model W native-oxide surface (amorphous WO3, 4.1 OH sites/nm²) with respect to amorphous SiO2 (4.1 OH sites/nm²), initial uptake of bis(acetylacetonato)dicarbonylruthenium with no inhibitor, p_precursor = 10 Pa by transition-state theory on r²SCAN+rVV10 (no better than guessing on published processes) (remark: this method missed its lab check on sticking probabilities; first steps on ideal surfaces, not a film's selectivity; one patch of a glass that a learned potential made; the slab has a lower form; this approach missed its lab check on selectivity; uptake on SiO2 is rough; uptake on oxidised W may be too high) -> decades of uptake selectivity, oxidised W over SiO2, at 250 °C 7.4, decades of uptake selectivity, oxidised W over SiO2, at 350 °C 5.5
SiC (P63mc, hexagonal), (0001) 1SSF(1,3), 4H polytype, Zhdanov notation read towards the Si face by r2SCAN -> expansion normal to the fault plane 0.001 Å, change in electron potential energy across the fault in the direction of the cation face -0.002 eV
bare Co(0001), C atom (in C2H5S; bonded to 2 H, C and S) of the adsorbed product of the step EtSH → SEt* + H* (EtSH dissociates at a bond to H), coverage 1.19 per nm² by r²SCAN+rVV10 (remark: the product may have lower forms) -> length of the C–H bond 1.09 Å, bond distance R(C–C) 1.51 Å, length of the C–S bond 1.85 Å, height h above the top non-H atom of the adsorbate-free slab 3.4 Å
surface reaction Al(CH3)Cl* → Al(CH3)* + Cl* on the Al-terminated γ-TiAl(110) surface by r²SCAN+rVV10//rev-vdW-DF2 (remark: the same calculation in rev-vdW-DF2 missed its lab check; the slab's lower magnetic state isn't used) -> activation energy (Ea) relative to the adsorbed reactant state 0.19 eV
β-Si3N4(0001) surface with 6.0 NH2/nm² and 6.0 NH/nm², reaction N-SiH2(NEt2)* + N → N-SiH2(NEtCHMe)* + NH (hydrogen abstraction by a radical; following N-H* + SiH2(NEt2)2 → N-SiH2(NEt2)* + HNEt2; the grafted Si is bonded to one NH of the surface), cell area 1.50 nm² by transition-state theory on RPBE//r²SCAN+rVV10 (remark: not checked against measurements) -> log10 of the number of barrier crossings per second per free site from the gas at 1 Torr and 100 °C 3.5, log10 of the number of barrier crossings per second per free site from the gas at 1 Torr and 200 °C 3.8, log10 of the number of barrier crossings per second per free site from the gas at 1 Torr and 300 °C 4.1, log10 of the number of barrier crossings per second per free site from the gas at 1 Torr and 400 °C 4.3
amorphous In-Ga-Sn oxide (In:Ga:Sn = 1:1:1) by r2SCAN (remark: a learned potential made the glass; not checked against measurements) -> share of linked metal-oxygen polyhedra that share a corner 77 %, share of linked metal-oxygen polyhedra that share an edge 23 %, share of linked metal-oxygen polyhedra that share a face 0 %
a-SiO2 slab with 4.1 surface OH per nm², reaction [C2H3O2]* + Hf(MeCp)2Me2 → Me* + [C2H3O2]Hf(MeCp)2Me (Hf(MeCp)2Me2 = dimethylbis(methylcyclopentadienyl)hafnium) at a full inhibitor layer of acetic acid (bound by AcOH + OH* → C2H3O2* + H2O; 3.4 per nm²), surface cell area 1.45 nm² by rev-vdW-DF2//r²SCAN+rVV10 (remark: not checked against measurements; an unconfirmed saddle; one patch of a glass that a learned potential made; the slab has a lower form) -> apparent barrier (transition state vs. separated reactants) 0.61 eV, transition-state energy relative to the adsorbed state 1.40 eV
monoclinic (P21/c) Hf0.5Zr0.5O2 with uncompensated vacancies on 1.56% of the O sites, stress-free, one quasi-random Hf16Zr16O63 cell by r²SCAN+rVV10 -> cell angle beta 99.1 degrees, volume/cation 34.55 Å^3
diamond cubic Si (Fd-3m, cubic), substitutional F atom, q = 0, S = 1/2, F displaced from the lattice site, akin to an interstitial–vacancy complex by r²SCAN + T-matrix (remark: not checked against measurements; leaves out scattering by the defect's spin or reorientation; rough, as its spin state depends on the k-points; rough, as an atom is too loosely held to be harmonic) -> resonance frequency for phonon scattering 2.1 THz
rhombohedral BaTiO3, Cl dopant on an O site, μi = μi(pure element) for every species by r²SCAN with HSE06 band edges (remark: not checked against measurements) -> E_form (EF at midgap) 2.02 eV, stable charge state q at midgap EF 1 e
aqueous cleavage of the Si-P bond of SiH2(OH)-PH2 (a cluster model of phosphorus-doped silicon) by water, in neat water with 3 additional explicit waters, associative route by DLPNO-CCSD(T)/CBS//B3LYP-D4 plus ωB97M-V/SMD solvation (remark: this method missed its lab check) -> activation free energy at 25 °C (largest rise from the reactants or any earlier minimum) 107.5 kJ/mol, log10 of the Eyring rate constant per bond (s⁻¹) in pure water at 25 °C -6.0
reaction Ru(EtCp)* → Ru(cyclo[C(CHCH3)CHCHCHCH])* + H* on Al-terminated RuAl(100) by harmonic transition-state theory on RPBE//rev-vdW-DF2 -> log10 of the rate constant of the forward reaction in s⁻¹ at 200 °C 0.6, log10 of the rate constant of the forward reaction in s⁻¹ at 300 °C 2.8, log10 of the rate constant of the forward reaction in s⁻¹ at 400 °C 4.3, log10(k_rev/s⁻¹) at 300 °C, per site at unit coverages 9.0
atomic hydrogen adsorbed on rhodium (111) with silicon preadsorbed at 15.9 atoms/nm², supercell area of 1.57 nm² by rev-vdW-DF2 (remark: this method missed its lab check on clean surfaces; the clean surface's cell may differ in width) -> weakening of adsorption relative to the clean surface (positive if weaker) 0.49 eV
MoS2/MoS2/WS2 trilayer (bottom to top) with AbA BaB AbA stacking, stacking listed bottom to top, anions in uppercase, layers strained to a common in-plane lattice constant by r²SCAN+rVV10 (remark: not checked against measurements) -> valence band maximum at the Γ point with respect to the top-surface vacuum level -5.533 eV, proportion of the valence-band-edge state localised in layer 1 from the bottom 14 %, proportion of the valence-band-edge state localised in layer 2 from the bottom 52 %, proportion of the valence-band-edge state localised in layer 3 from the bottom 34 %, conduction band minimum at K relative to the top vacuum level -4.359 eV, wavefunction weight on layer 1 from the bottom at the conduction band edge Ec 0.00 %
amorphous 5:1:6 indium-gallium-zinc oxide, Zn atom (with a share of the trapped electrons; neighbours O at 1.90, 1.93 and 2.05 Å; nearest metal In at 2.64 Å; 4.1 Å from the defect) at interstitial H (charge -1; as a hydroxyl; nearest metals Zn at 2.1 Å, In at 2.4 Å, Zn at 2.5 Å, Zn at 2.6 Å and Zn at 2.9 Å) by r2SCAN (remark: not checked against measurements; a learned potential made the glass; the structure isn't a minimum in HSE06; it may ionize in a larger cell; metals trap two of the electrons, and in HSE06 such forms are almost never as stable as charge +1; includes a lasting rearrangement of the glass; without the cell's charged background, about 0.2 eV higher per unit of positive charge; with the core hole its sign may differ) -> initial-state zinc 1s core-electron binding energy minus its mean value in the film without defects 0.44 eV, initial-state zinc 1s core-electron binding energy minus that of the same atom without the defect 0.52 eV
dissociation of adsorbed HF into adsorbed F and H on Ir(111) by harmonic transition-state theory on r²SCAN+rVV10//rev-vdW-DF2 (remark: the same calculation in rev-vdW-DF2 missed its lab check on barriers) -> log10 of the rate constant of the forward reaction in s⁻¹ at 200 °C 7.7, log10 of the rate constant of the forward reaction in s⁻¹ at 300 °C 8.2, log10 of the rate constant of the forward reaction in s⁻¹ at 400 °C 8.6, log10(k_rev/s⁻¹) at 300 °C, per site at unit coverages 7.3, log10 γ at 300 °C, γ = reaction probability per gas-surface collision -3.4